Crystal & Symmetry & System & Functional & Remark & Surface energy [J m-2] \\
\hline
TmZnAsO & No. 129 & (102) surface plane & DFT-r2SCAN & - & 0.8 \\
Hf₄NiAs & No. 97 & (211) surface plane, treated as non-magnetic & DFT-r2SCAN & - & 1.9 \\
TbAlSi₂ & No. 164 & (10-11) surface plane & DFT-r2SCAN & - & 0.9 \\
NaAs & No. 14 & (10-1) surface plane & r2SCAN+rVV10 & - & 0.4 \\
Zn₂WO₄ & No. 44 & (100) surface plane & DFT-r2SCAN & - & 0.9 \\
ilmenite-type calcium stannate & - & (01-12) surface plane & DFT-r2SCAN & - & 1.1 \\
Ag₇Al₃ & No. 38 & (151) surface plane & DFT-r2SCAN & - & 1.0 \\
Dy2CdTe4 & Fd-3m & (210) surface & r2SCAN+rVV10 & - & 0.7 \\
shirokshinite (KNaMg₂Si₄O₁₀F₂) & - & (001) surface plane & DFT-PBEsol & may be polar & 0.9 \\
CsCuO & No. 63 & (110) surface plane & DFT-r2SCAN & - & 0.2 \\
Nb₆Co₁₆Ge₇ & No. 225 & (111) surface plane & DFT-r2SCAN & - & 2.3 \\
Fe₂₁Al₂B₆ & No. 225 & (100) surface plane & DFT-r2SCAN & - & 2.5 \\
orthorhombic LaInO3 & Pnma & (121) surface & DFT-r2SCAN & - & 1.2 \\
Mn₅Co & No. 65 & (010) surface plane & DFT-r2SCAN & - & 1.6 \\
calcite-type titanium borate & - & (10-17) surface plane & DFT-r2SCAN & may be polar & 1.3 \\
delafossite AgInO2 & R-3m & (01-12) surface & DFT-r2SCAN & - & 0.8 \\
Cr₂B₃ & No. 63 & (131) surface plane & DFT-r2SCAN & - & 2.4 \\
MgZn₂Se₃ & No. 36 & (310) surface plane & r2SCAN+rVV10 & - & 0.5 \\
ScMo₂O₆ & No. 136 & (110) surface plane & DFT-r2SCAN & - & 0.9 \\
Ca₄Al₂Si₂O₁₁ & No. 167 & (01-12) surface plane & DFT-r2SCAN & - & 1.3 \\
MgSn₂O₅ & No. 63 & (100) surface plane & DFT-r2SCAN & - & 1.0 \\
MnP-type platinum monogermanide & - & (101) surface plane & r2SCAN+rVV10 & - & 1.4 \\
barium dititanate & No. 62 & (110) surface plane & DFT-r2SCAN & - & 0.8 \\
AgCu₂SbS₄ & No. 31 & (010) surface plane & DFT-r2SCAN & - & 0.2 \\